| compound | case | theory | mean qB(Hf) [e] | mean qB(O) [e] |
|---|---|---|---|---|
| polar orthorhombic (Pca21) HfO2 with uncompensated vacancies on 3.12% of the O sites | clamped to the polar phase's (111) plane at +2% biaxial strain, in its own lowest orientation, Hf32O62 cell | r2SCAN+rVV10 | 2.65 | -1.37 |